PET-MAD-S 1.6 (machine-learned potential) gives InGeP (space group P63mc) a heat of formation of 0.05 eV/atom.
DFT-r2SCAN predicts that Pd5Os4 (space group I4/mmm) has a heat of formation of 0.23 eV/atom.
DFT-HSE06 gives HgAgCa2As2 (space group P-6m2) (remark: doubtful: it includes the strain energy of another functional's geometry) a heat of formation of -0.67 eV/atom.
DFT-HSE06 predicts that BiPd2SbAs2 (space group P21) (remark: doubtful: it includes the strain energy of another functional's geometry) has a heat of formation of -0.37 eV/atom.